First-principles data

1. Re3Se7Br7 (space group P31c): r²SCAN+rVV10 calculated density 6.01 g/cm^3, energy relative to competing phases 8 meV/atom, E_coh 3.49 eV per atom
2. Ir2NbAl (space group Fm-3m): DFT-r2SCAN calculated density 13.69 g/cm^3, energy relative to competing phases 274 meV/atom, E_coh 6.67 eV per atom
3. Mn3(PO4)2 (space group P21/c): r²SCAN+U calculated density 3.75 g/cm^3, energy relative to competing phases -24 meV/atom; vs experiment: Mn3(PO4)2 (phase not stated): density 3.798 g/cm³ (X-ray cell)
4. Nb5C4 (space group I4/m): DFT-r2SCAN calculated density 7.66 g/cm^3, energy relative to competing phases 27 meV/atom, E_coh 7.62 eV per atom, total density of states (TDOS) at EF 0.36 per eV per atom
5. Li2CuGe (space group F-43m): r²SCAN+rVV10 calculated density 4.88 g/cm^3, energy relative to competing phases -26 meV/atom, E_coh 3.18 eV per atom, total density of states (TDOS) at EF 0.25 per eV per atom
6. Y4Si3 (space group I-43d): DFT-r2SCAN calculated density 4.30 g/cm^3, energy relative to competing phases 6 meV/atom, E_coh 5.18 eV per atom, total density of states (TDOS) at EF 0.07 per eV per atom
7. AgMg2AlSe4 (space group I-42m): DFT-r2SCAN calculated density 4.07 g/cm^3, energy relative to competing phases -1 meV/atom, E_coh 3.61 eV per atom
8. Pt29Sb3 (space group Pm-3m), ISPIN = 1: DFT-r2SCAN calculated density 19.85 g/cm^3, E_coh 5.45 eV per atom, total density of states (TDOS) at EF 1.312 per eV per atom
9. Ca2VN3 (space group C2/c): DFT-r2SCAN calculated density 3.43 g/cm^3, energy relative to competing phases -144 meV/atom, E_coh 5.28 eV per atom
10. Sc4As3Se (space group Cmmm): DFT-r2SCAN calculated density 4.91 g/cm^3, E_coh 5.10 eV per atom, total density of states (TDOS) at EF 0.238 per eV per atom
11. LaMgAl3O7 (space group Cmm2): DFT-r2SCAN calculated density 3.96 g/cm^3, energy relative to competing phases 149 meV/atom, E_coh 6.28 eV per atom
12. Sm11Y5O24 (space group P1): DFT-r2SCAN calculated density 6.48 g/cm^3, energy relative to competing phases 6 meV/atom
13. Hf3Cu4Ge2 (space group P-62m): DFT-r2SCAN calculated density 11.21 g/cm^3, energy relative to competing phases -26 meV/atom, E_coh 5.18 eV per atom, total density of states (TDOS) at EF 0.32 per eV per atom
14. Ba4TiBi4 (space group P-43n): r²SCAN+rVV10 calculated density 6.31 g/cm^3, energy relative to competing phases 5 meV/atom, E_coh 3.68 eV per atom
15. chalcopyrite Ga0.5Al0.5As: DFT-r2SCAN calculated density 4.48 g/cm^3, energy relative to competing phases 4 meV/atom, E_coh 3.58 eV per atom
16. β-NaFeO2-type magnesium tin nitride: DFT-r2SCAN calculated density 5.10 g/cm^3, energy relative to competing phases -111 meV/atom, E_coh 4.14 eV per atom